DFT results

Within r2SCAN, Ca₃(PO₄)₂ (111) in P2₁/c is found to have an E_vac − E_VBM of 5.1 eV.